Computed values

Within r2SCAN meta-GGA, monoclinic LaYCo (Cm) is found to have an electronic DOS at the Fermi energy of 0.76 per eV per atom.
Within r2SCAN meta-GGA, Ca3Mg2Ni2As4 (P-3m1) is found to have a ħω_p of 2.94 eV, a root-mean-square Fermi velocity of 4.40 ×10⁵ m/s, a product of electrical resistivity ρ and carrier mean free path λ of 28.7 ×10⁻¹⁶ Ω m², a minimum unscreened plasma frequency of 0.23 eV, a maximum plasma frequency of 3.60 eV and a product of bulk resistivity and mean free path (ρ0λ) along the optimal axis of 19.2 ×10⁻¹⁶ Ω m².
triclinic C14H13N5OZn (P-1) was studied in r2SCAN+rVV10, where its elastic constant C11 equals 29.2 GPa, its elastic constant C12 equals 10.3 GPa, its elastic constant C13 equals 10.1 GPa, its elastic constant C22 equals 23.7 GPa, its elastic constant C23 equals 10.6 GPa and its elastic constant C33 equals 21.1 GPa.
Within r2SCAN meta-GGA, monoclinic Y2CuGe2 (C2/m) is found to have an elastic constant C44 of 71.2 GPa, an elastic constant C55 of 49.3 GPa, an elastic constant C66 of 66.1 GPa, an elastic constant C15 of -13.8 GPa, an elastic constant C25 of 13.0 GPa and an elastic constant C35 of 3.8 GPa.
monoclinic RbLiSiAs2 (C2/m) was studied in r2SCAN + SOC, where its r2SCAN Eg w/ SOC equals 0.26 eV.
triclinic BiTiAsO5 (P-1) was studied in r2SCAN + SOC, where its spin-orbit-induced spin splitting in the valence band equals 0.00 meV, its spin-splitting coefficient αVB equals 0.00 eV Å, its CB spin splitting equals 0.00 meV and its spin-splitting coefficient αCB equals 0.00 eV Å.
Within r2SCAN+rVV10 shifted to the HSE06 gap, K2LiTe2 (C2/m) is found to have an index of refraction at 41° to the a-axis for a wavelength of 589 nm of 2.13, a refractive index n along [010] at λ = 589 nm of 2.13 and a refractive index at 589 nm at 23° to the c axis of 3.47.
orthorhombic KAlO2 was studied in HSE06 hybrid DFT, where its theoretical minimum vertical gap between the valence and conduction bands equals 5.87 eV and its theoretical Eg^SOC equals 5.87 eV.